Calculated properties

[PBE+D3(BJ)] GeN2Zn (R3m), on the lattice of ZnSiN2 (remark: doubtful): mean distance between the Ge site and its first-shell neighbors = 1.746 angstrom
[PBEsol] F5Ge2O (C2/m): mean distance between the Ge site and its first-shell neighbors = 1.997 angstrom
[PBE] GeO2 (C2/m): mean distance between the Ge site and its first-shell neighbors = 1.891 angstrom
[PBEsol] Ge2NiPd (P21/m): mean distance between the Ge site and its first-shell neighbors = 2.529 angstrom
[PBEsol] CdGeN2 (R3m), on the lattice of CdSiN2 (remark: doubtful): mean distance between the Ge site and its first-shell neighbors = 1.719 angstrom
[PBEsol] Ge9Pb (C2): mean distance between the Ge site and its first-shell neighbors = 2.805 angstrom
[PBE] BGe2Sc2 (I4/mmm) (remark: doubtful): mean distance between the Ge site and its first-shell neighbors = 1.966 angstrom
[PBE] Ge4N4OS (Cm): mean distance between the Ge site and its first-shell neighbors = 1.847 angstrom
[PBE] Ge2LiNa (C2): mean distance between the Ge site and its first-shell neighbors = 2.566 angstrom